DFT results

According to mTASK, tetragonal MnMgSe₂ [P4̄m2] (+2% biaxial strain in the (001) plane, other dimensions held) (remark: doubtful: the cells may be in different spin or electronic states, so their differences needn't come from the stated change) has an electron effective mass m* of 0.22 mₑ. At the r2SCAN+SOC level, La4Sn3 [R-3] (on the lattice of La4Zn3) shows a density of states N(E) averaged over approximately E_F ± 0.4 eV of 0.646 states/eV per atom. According to DFT (PBEsol), zircon gadolinium vanadate (-1.5% biaxial strain in the (100) plane) has a lattice constant c of 6.205 angstrom, a theoretical density of 5.675 g cm⁻³, an average nearest-neighbor distance ⟨d_NN⟩ of 1.801 angstrom, a minimum first-shell distance around Gd of 2.285 angstrom, a distance from Gd to its farthest first-shell neighbor of 2.429 angstrom and an out-of-plane strain ε_⊥ for the (100) orientation of 0.848 %. Experiment gives unstrained GdVO4 (zircon type, I41/amd) a = 7.211, c = 6.35 Å (X-ray diffraction). Experiment gives unstrained GdVO4 (zircon, I41/amd) a density of 5.48 g/cm³ (single crystal). According to DFT (r2SCAN), tetragonal Ca₂TeSO₈ [P4̄m2] has a V/N of 29 Å³ per atom. At the hybrid DFT (HSE06) level, trigonal ZnCdMg₂S₄ [P3m1] (+1.2% biaxial strain in the (0001) plane) shows an electron effective mass m* of 0.24 mₑ. According to DFT (r2SCAN), monoclinic ordered In₀.₅Ga₀.₅Bi [C2/m] has a V/N of 28 Å³ per atom. At the GLLB-SC level, thortveitite-type zinc pyrovanadate shows a hole effective mass (harmonic mean over directions) of 2.273 mₑ. At the DFT-LDA level, orthorhombic Ir₂RbCs₃Cl₂Br₁₀ [Pmm2] (remark: doubtful: the smearing may have much effect on the result) shows a net magnetic moment μ of 0.0 μB per atom. According to revTPSS, tetragonal Y₃Mg₂ [P4/mmm] has a density of states N(E) averaged over approximately E_F ± 0.2 eV of 1.331 states/eV per atom. At the PBEsol+DMFT level, monoclinic W₅Ti [C2/m] shows a maximum long-time d-shell magnetic moment in the paramagnetic phase of 0.077 μB, a maximum instantaneous local moment of a d shell of 1.587 μB and a mass enhancement factor of 1.029. At the hybrid DFT (HSE06) level, trigonal Zn₃Hg₃Se₅Te [P3m1] shows an E_f of -0.5 eV per atom. At the DFT (PBEsol) level, monoclinic AlPd₂Ge [P2₁/c] shows a V/N of 15 Å³ per atom. At the DFT (PBEsol) level, orthorhombic PdFeB₂ [Imma] (spins alternating (110) planes) shows a V/N of 9 Å³ per atom. At the DFT (PBEsol) level, monoclinic ZrAl₂BaO₆ [P2₁/c] (+2.4% biaxial strain in the (001) plane, other dimensions held) (remark: doubtful) shows a hole effective mass (harmonic mean over directions) of 1.721 mₑ. At the DFT (PBEsol) level, tetragonal ordered Si₀.₅Ge₀.₅ [P4̄m2] shows a V/N of 21 Å³ per atom. At the DFT (r2SCAN) level, monoclinic VRbS₂O₈ [C2/m] (on the lattice of KVS2O8) shows a largest on-site spin moment of 1.857 μB. According to MACE-MPA-0 (machine-learned potential), hexagonal SrAg₄CS [P6̄m2] (remark: without LO-TO splitting) has a highest Γ-point phonon frequency of 385 1/cm. According to OFR2, orthorhombic Ni₂PtCo₃Mn₂ [Pmm2] has a calculated E_gap of 0.0 eV. At the DFT-LDA level, rhombohedral Bi₂Sb₂Te₃ [R3̄m] shows an E_f of -0.1 eV per atom. At the r2SCAN-L level, tetragonal Cd₂Pb₂SeTe₃ [I4/mmm] (remark: doubtful: it includes the strain energy of another functional's geometry) shows an E_f of -0.4 eV per atom. At the DFT (PBEsol) level, tetragonal Zn₂Ir₂TiZrMg₂ [P4̄m2] shows a calculated E_gap of 0.0 eV. At the BEEF-vdW level, Mn4ZnGaC2 [P-6m2] shows a density of states N(E) averaged over approximately E_F ± 0.2 eV of 0.565 states/eV per atom, a DOS spin polarization near E_F of -18.70 % and a largest on-site spin moment of 2.268 μB. According to DFT-LDA, orthorhombic GaAl₂Pd₃Zr₃ [Amm2] (Amm2 order with 50% unlike pairs) (remark: doubtful: it includes the strain energy of another functional's geometry) has an energy per atom referenced to the Amm2-ordered phase with 33% unlike pairs of -0.019 meV per atom. According to SCAN+rVV10, trigonal TaZrSTe₃ [P3m1] has a density of states N(E) averaged over approximately E_F ± 0.2 eV of 0.612 states/eV per atom.